* Σ99 (771)[1-10] symmetric tilt grain boundary in rock-salt MgO: r²SCAN (remark: from thin grains and few k-points, so it can be tenths of an eV off; a lower structure may exist; may depend on the cell's size) highest occupied level vs. bulk VBM 0.53 eV, lowest unoccupied state energy referenced to the bulk conduction-band minimum -0.48 eV